DFT results

RbLiZnSe2 (No. 119) by hybrid DFT (HSE06) -> a-axis lattice constant 4.167 Å, unit-cell edge length c 14.26 Å
Mg3Nb6O11 (No. 164), lutetium atom occupying a magnesium lattice site (6-fold site), 1 out of 6 by vdW-DF-cx (remark: doubtful: it includes the strain energy of another functional's geometry) -> substitution energy -0.67 eV
Sc5ZrSb6 (010) surface (No. 12), 6.1 Å thin film by DFT (PBEsol) -> density of states within about 0.2 eV of the Fermi energy 0.630 states/eV per atom
CaPt2In (No. 194) by SevenNet-0 (machine-learned potential) -> c44 21.80 GPa, Voigt-Reuss-Hill Poisson ratio ν_VRH 0.387, isotropic aggregate VP 3.243 km s⁻¹, polycrystalline shear wave velocity 1.393 km s⁻¹, elastic-constant Debye temperature TD 170.0 K